- Li2CrHO2 in P-3m1: r2SCAN maximum atomic magnetic moment μ_max 2.37 μB, magnetisation μ_0M 0.00 T, energy of the lowest non-ferromagnetic order relative to the ferromagnetic state -70.5 meV per magnetic atom
- cubic CsRb₂P in #225: r2SCAN+rVV10 atomic volume 36 Å³/atom
- monoclinic P₃O₅F₃ in #8: r2SCAN+D4 atomic volume 16 Å³/atom
- rhombohedral Rb₂AgF in #166: r2SCAN net magnetic moment μ 0.0 μB per atom